Calculated properties

CH₂C(C)O(ads) on Ru(101̄1) by rev-vdW-DF2 → net Bader charge on the adsorbate -1.10 e, work function change on adsorption (one adsorbate per 0.93 nm²) -0.25 eV, highest harmonic wavenumber of the adsorbate 3117 cm-1
Mo(CH3C(CH2)(CH3)N)((CH3)3CN)(N(CH3)2)2 adsorbed on Mo(321) by rev-vdW-DF2 (remark: some starts fell apart, so it may be short-lived) → net Bader charge on the adsorbate -2.00 e, work function change on adsorption (one adsorbate per 1.67 nm²) -1.06 eV, highest harmonic wavenumber of the adsorbate 3106 cm-1
CO₂(ads) on CH-precovered Ir(111) with a CH areal density of 3.9 × 10^14 cm⁻², 1.03 nm² cell by rev-vdW-DF2 → net Bader charge on the adsorbate -0.03 e, work function change on adsorption 0.01 eV, highest harmonic wavenumber of the adsorbate 2329 cm-1
N₂ adsorbed on OH-terminated 4H-SiC(0001), with one OH on each top Si atom, coverage 1.02 per nm², intact by r2SCAN+rVV10 (remark: an idealized termination) → net Bader charge on the adsorbate 0.00 e, vacuum level shift on adsorption 0.00 eV
CH₂N–MoSi₂(110) adsorption system (tetragonal substrate, molybdenum/silicon surface termination) by rev-vdW-DF2 → net Bader charge on the adsorbate -1.50 e, work function change on adsorption (one adsorbate per 1.25 nm²) -0.14 eV, highest harmonic wavenumber of the adsorbate 3079 cm-1
Al(NMe2)3 adsorbed on bare NiAl(110), coverage 1.08 per nm², intact by r2SCAN+rVV10 → net Bader charge on the adsorbate -0.28 e, work function change on adsorption -1.08 eV
CCHCHC adsorbed on Al-terminated theta-CuAl₂(001) by rev-vdW-DF2 → net Bader charge on the adsorbate -3.79 e, work function change on adsorption (one adsorbate per 1.46 nm²) 0.03 eV, highest harmonic wavenumber of the adsorbate 3003 cm-1
Si2Cl6 adsorbed on bare RuAl(110), coverage 1.00 per nm², intact by r2SCAN+rVV10 (remark: at best metastable, as a reacted form is lower in r2SCAN+rVV10) → net Bader charge on the adsorbate -0.18 e, work function change on adsorption -0.88 eV
CH₃CH adsorbate on the Co/Si-terminated CoSi(100) facet by rev-vdW-DF2 → net Bader charge on the adsorbate -0.79 e, work function change on adsorption (one adsorbate per 1.17 nm²) -0.39 eV, highest harmonic wavenumber of the adsorbate 3024 cm-1
CH₃CHC(ads) on Co(0001) by rev-vdW-DF2 → net Bader charge on the adsorbate -0.50 e, work function change on adsorption (one adsorbate per 0.85 nm²) -0.51 eV, highest harmonic wavenumber of the adsorbate 3002 cm-1
H₂O adsorbed on bare Ge(111), with adatoms and rest atoms (2×2), coverage 0.60 per nm², intact by r2SCAN+rVV10 → net Bader charge on the adsorbate -0.02 e, vacuum level shift on adsorption -0.08 eV
atomic O adsorbed on bare anatase TiO2(101), coverage 0.86 per nm² by r2SCAN+rVV10 → net Bader charge on the adsorbate -0.54 e, vacuum level shift on adsorption -0.04 eV, magnitude of the adsorbate's Hirshfeld spin moment 0.00 μB
ZnMe2 adsorbed on amorphous Al2O3 with 7.2 OH per nm², coverage 0.90 per nm², intact by r2SCAN+rVV10 (remark: one small patch, and a learned potential made the glass; the surface is metastable, as it has a lower form) → net Bader charge on the adsorbate -0.03 e, vacuum level shift on adsorption 0.19 eV
pyrrole adsorbed on bare monoclinic WO3(001), coverage 0.92 per nm², intact by r2SCAN+rVV10 → net Bader charge on the adsorbate 0.15 e, vacuum level shift on adsorption -0.49 eV
Si2Cl6 adsorbed on β-Si3N4(0001) with 6.0 NH2 and 6.0 NH per nm², coverage 0.67 per nm², intact by r2SCAN+rVV10 → net Bader charge on the adsorbate -0.06 e, vacuum level shift on adsorption 1.44 eV
N₂ on the (0001) face of low-quartz SiO₂ bearing 9.7 geminal silanol groups per nm², coverage 0.70 per nm², intact by r2SCAN+rVV10 → net Bader charge on the adsorbate 0.00 e, vacuum level shift on adsorption -0.01 eV
EtCp adsorbed on Al/Ir-terminated IrAl(110) by rev-vdW-DF2 → net Bader charge on the adsorbate -0.37 e, work function change on adsorption (one adsorbate per 1.02 nm²) -0.83 eV, highest harmonic wavenumber of the adsorbate 3107 cm-1
OH adsorbate on a clean In₀.₅Ga₀.₅As(110) substrate, coverage 0.69 per nm², intact by r2SCAN+rVV10 (remark: the alloy is an ordered stand-in) → net Bader charge on the adsorbate -0.65 e, vacuum level shift on adsorption 0.26 eV, magnitude of the adsorbate's Hirshfeld spin moment 0.00 μB
HCO on Si-terminated CoSi₂(111) by rev-vdW-DF2 → net Bader charge on the adsorbate -0.79 e, work function change on adsorption (one adsorbate per 1.12 nm²) -0.14 eV, highest harmonic wavenumber of the adsorbate 2918 cm-1
MeOH adsorbed on fluorinated rutile SnO2(110), with 4.7 terminal F and 4.7 bridging F per nm², coverage 0.78 per nm², intact by r2SCAN+rVV10 → net Bader charge on the adsorbate 0.13 e, vacuum level shift on adsorption -0.87 eV
CH₂C(CH₂)OH(ads) on Cu(111) by rev-vdW-DF2 → net Bader charge on the adsorbate -0.21 e, work function change on adsorption (one adsorbate per 0.9 nm²) -0.62 eV, highest harmonic wavenumber of the adsorbate 3541 cm-1
F₂ on TiN(111) capped by 1 ML O in the N lattice sites of the next layer, coverage 1.08 per nm², intact by r2SCAN+rVV10 (remark: a lower site may have been missed; an idealized termination; at best metastable, as a reacted form is lower in r2SCAN+rVV10) → net Bader charge on the adsorbate -0.06 e, work function change on adsorption 0.18 eV
W(NtBu)2(NMe2)2 adsorbed on bare W(110), coverage 0.67 per nm², intact by r2SCAN+rVV10 (remark: partly dissociated, with a bond stretched by over 18%; at best metastable, as a reacted form is lower in r2SCAN+rVV10) → net Bader charge on the adsorbate -1.39 e, work function change on adsorption -1.59 eV
SiHCl₃ adsorbed on the hydroxylated monoclinic ZrO₂ (1̄11) surface (4.5 bridging OH/nm²), coverage 0.75 per nm², intact by r2SCAN+rVV10 (remark: at best metastable, as a reacted form is lower in r2SCAN+rVV10; a bond of the surface opens) → net Bader charge on the adsorbate 0.09 e, vacuum level shift on adsorption 1.01 eV
dicobalt hexacarbonyl tert-butylacetylene adsorbed on fluorinated monoclinic HfO2(-111), with 18.3 F per nm², coverage 0.76 per nm², intact by r2SCAN+rVV10 (remark: the surface is metastable, as it has a lower form; a bond of the surface opens) → net Bader charge on the adsorbate 0.07 e, vacuum level shift on adsorption -0.97 eV
BBB adsorbed on Si-terminated NbSi2(10-12) by rev-vdW-DF2 (remark: the surface itself rearranges) → net Bader charge on the adsorbate -2.33 e, work function change on adsorption (one adsorbate per 1.53 nm²) -0.10 eV, highest harmonic wavenumber of the adsorbate 856 cm-1
SiH₂CH₃ on Ru/Si-terminated RuSi(110) (CsCl prototype) by rev-vdW-DF2 → net Bader charge on the adsorbate 0.15 e, work function change on adsorption (one adsorbate per 0.97 nm²) -0.33 eV, highest harmonic wavenumber of the adsorbate 3022 cm-1
WCl₆ on the Si(100)-(2×1):H surface, one H on every dimer atom, coverage 0.85 per nm², intact by r2SCAN+rVV10 (remark: the gap nearly closes, so it's sensitive to the cell and method) → net Bader charge on the adsorbate -0.23 e, vacuum level shift on adsorption 0.46 eV
SiClCH2CHCH2 adsorbed on Si-terminated MnP-type RhSi(011) (axes b < a < c) by rev-vdW-DF2 → net Bader charge on the adsorbate -0.22 e, work function change on adsorption (one adsorbate per 1.58 nm²) -0.21 eV, highest harmonic wavenumber of the adsorbate 3024 cm-1
Ta(NH₃)F₄_ad on N-term. ε-TaN(101̄1) by rev-vdW-DF2 → net Bader charge on the adsorbate -0.68 e, work function change on adsorption (one adsorbate per 1.12 nm²) -1.02 eV, highest harmonic wavenumber of the adsorbate 3476 cm-1
Co(CO)(NO) adsorbed on Al/Co-terminated CoAl(110) by rev-vdW-DF2 → net Bader charge on the adsorbate -1.25 e, work function change on adsorption (one adsorbate per 0.91 nm²) 0.15 eV, highest harmonic wavenumber of the adsorbate 1526 cm-1
BF₃ on H-terminated Si₀.₅Ge₀.₅(100)-(2×1), with one H per dimer atom, coverage 0.82 per nm², intact by r2SCAN+rVV10 (remark: one random arrangement of the alloy) → net Bader charge on the adsorbate -0.05 e, vacuum level shift on adsorption 0.06 eV